Simulation summary

According to MPB, on r²SCAN with the gap of HSE06, Ga2 Ge1 Se1 (#122) (gap: own, wavelength: 2000, height: 310) has a least pitch of two waveguides at 2000 nm of 1326 nm. At the MPB, on r²SCAN+rVV10 with the gap of HSE06 level, Cd1 Hg2 S2 Se1 (#36) (gap: HSE06, wavelength: 2000, height: 310) shows a least pitch of two waveguides at 2000 nm of 1762 nm. According to MPB, on r²SCAN+rVV10, KTlO2 (R-3m) (gap: own, wavelength: 2000, height: 400) has a least pitch of two waveguides at 2000 nm of 2412 nm.